LDA run on monoclinic (P21/c) Hf0.5Zr0.5O2 with Al on 3.12% of the cation sites, Sc on 3.12% of the cation sites and compensating vacancies on 1.56% of the O sites, stress-free, one quasi-random Hf15Zr15AlScO63 cell finished: mean static permittivity (at fixed strain) = 18.5, lowest principal static permittivity (at fixed strain) = 15.5, middle principal static permittivity (at fixed strain) = 19.4, highest principal static permittivity (at fixed strain) = 20.7
LDA run on tetragonal (P42/nmc) Hf0.5Zr0.5O2 with B on 6.25% of the cation sites and compensating vacancies on 1.56% of the O sites, stress-free, one quasi-random Hf15Zr15B2O63 cell (remark: the same calculation in r2SCAN+rVV10 missed its lab check; the tetragonal cell is distorted, and is tetragonal only on average) finished: mean static permittivity (at fixed strain) = 33.6, lowest principal static permittivity (at fixed strain) = 27.5, middle principal static permittivity (at fixed strain) = 29.6, highest principal static permittivity (at fixed strain) = 43.7
PBEsol run on ZrO₂ (polar orthorhombic, Pca2_1) co-doped with Al on 6.25% and Y on 6.25% of cation sites, with charge-compensating vacancies on 3.12% of the O sublattice, cell and ions relaxed to zero stress, single Zr₂₈Al₂Y₂O₆₂ SQS cell (remark: a more distorted form of the stress-free polar phase is lower) finished: mean static permittivity (at fixed strain) = 26.3, static permittivity along the long axis a (at fixed strain) = 21.1, static permittivity along b (at fixed strain) = 28.6, static permittivity along the polar axis c (at fixed strain) = 29.3
PBEsol run on polar orthorhombic Hf₀.₅Zr₀.₅O₂ (space group 29) with cation-site Sc at 6.25% and compensating O vacancies on 1.56% of the O sublattice, (111) film, εxx = εyy = -3%, single SQS cell (Hf₁₅Zr₁₅Sc₂O₆₃) (remark: not checked against measurements) finished: mean static permittivity (at fixed strain) = 23.1, static permittivity normal to the film (at fixed strain) = 24.2, mean optical permittivity = 5.30, static permittivity along the long axis a (at fixed strain) = 19.7, static permittivity along b (at fixed strain) = 23.8, static permittivity along the polar axis c (at fixed strain) = 25.7